Simulation summary

Compound & Space group & Case & Theory & Remark & Result \\
\hline
an adatom of Hf on free-standing monolayer 1T-HfSe2 & - & - & rev-vdW-DF2 & such values missed their lab check & (1+/2+) CTL above the VBM 0.03 eV; (1+/2+) CTL below the CBM 0.54 eV; vacuum-aligned ε(+2/+1) -5.66 eV; (0/1+) CTL above the VBM 0.14 eV; donor ionization energy (0/1+) 0.42 eV; vacuum-aligned ε(+1/0) -5.55 eV \\
ZrSiO4 & I41/amd & As on Zr's site & r²SCAN with HSE06 band edges + a polaron self-interaction correction & may be too deep; a charge may not be stable; the host's gap may be too narrow; this method missed its lab check & acceptor ionization energy (1-/0) 2.02 eV; (1-/0) CTL below the CBM 4.43 eV \\
zinc blende boron nitride & - & boron-site carbon (C_B), energetically preferred configuration in each charge state & DD-r²SCAN & not checked against measurements & (1-/1+) CTL above the VBM 5.64 eV; pressure dependence of the (+1/-1) level above E_V, d(E_T − E_V)/dP 15 meV/GPa; pressure coefficient of the energy separation from the (+1/-1) level up to the CBM -11 meV/GPa \\
β-trisilicon tetranitride & - & silicon-site zinc (Zn_Si) & G₀W₀@r²SCAN + r²SCAN relaxation energies & the host's gap may be too narrow; not converged with the cell's size; not checked against measurements & (2-/1-) CTL above the VBM 1.71 eV \\